We ran rev-vdW-DF2 on the band of the rock of CH3 bonded to N (mixed with the antisymmetric N-C stretch of CH3 bonded to N; the 3rd highest in wavenumber of 3 such; 6 modes per cell) at the reacting site after the step La-O-H* + Hf(NMe2)4 → La-O-Hf(NMe2)3* + HNMe2 (earlier: LaCp3 binds at O-H and loses Cp as CpH, then H2O replaces the grafted group's Cp with OH, releasing CpH (twice)) on hydroxylated α-cristobalite SiO2(101) (single silanols, 4.9 OH/nm²) (A_cell = 1.6 nm²) (remark: not checked against measurements; other bonds also changed, which the equation doesn't show; the product may have lower forms) and found that its IR intensity per cell with the field normal to the surface is 3.3 km/mol.